Within DFT-r2SCAN, Ti₃CuO [Cmcm, no. 63] is found to have an atomic volume of 13.0 Å³/atom.
Cs₂TeI₆ [Fm3̄m, no. 225] was studied in DFT-PBE, where its atomic volume equals 49.0 Å³/atom.